- aluminum nitride (AlN), lithium–oxygen complex (Li_Al–O_N), charge 0, spin 1/2, about Cs symmetry, nucleus: N with 3 Al at 1.82 to 1.85 Å and 1 Li at 1.92 Å, 3.31 Å from the atom with the most spin, mean of 2 alike: HSE06 isotropic hyperfine parameter A_iso of ¹⁴N 3.63 MHz, nitrogen-14 anisotropic hyperfine parameter (A∥ − a)/2 2.31 MHz, site spin magnetisation (Voronoi-cell integration) 0.043 electrons, atomic s spin population ρs (PAW sphere) 0.002 electrons, net p-electron spin within the atom's projector augmented-wave sphere 0.030 electrons